DFT results

| Formula | Space group | Case | Functional | Remark | ⁸⁹Y isotropic hyperfine coupling constant [MHz] | ⁸⁹Y uniaxial hyperfine constant (A∥ − a_iso)/2 [MHz] |
|---|---|---|---|---|---|---|
| cubic Y2O3 | Ia-3 | N on O's site next to N on O's site, charge +1, spin 1/2, about C2 symmetry, nucleus: Y with 5 O at 2.23 to 2.30 Å and 1 N at 2.46 Å, 2.46 Å from the atom with the most spin, mean of 4 alike | PBEsol on HSE06 geometries | the isotropic part lacks core polarization | -23.3 | -2.66 |
| HZO | Pc | complex of an O vacancy and substitutional Y on the Zr site (V(O)–Y(Zr)), polar orthorhombic phase, Hf and Zr in alternate (001) planes, charge +2, spin 1/2, on the O site with 1 Hf and 2 Zr at a mean 2.11 Å, about C1 symmetry, nucleus: Y with 7 O at 2.18 to 2.79 Å, part of the defect, 2.35 Å from the atom with the most spin | DD-PBE0 on HSE06 geometries | the isotropic part lacks core polarization | 0.77 | -0.66 |